Task: estimate the a collision-limit estimate on r2SCAN-D4//PBE0-D3(BJ) result for the gas-phase reaction In(dmp)3 → In(dmp)2 + dmp (dmp: 3-dimethylaminopropyl) (remark: not checked against measurements).
Answer: log₁₀ of the upper-bound high-pressure-limit rate coefficient in s⁻¹ at 200 °C -4.2, log₁₀ of the upper-bound high-pressure-limit rate coefficient in s⁻¹ at 300 °C 0.5 and log₁₀ of the upper-bound high-pressure-limit rate coefficient in s⁻¹ at 400 °C 3.7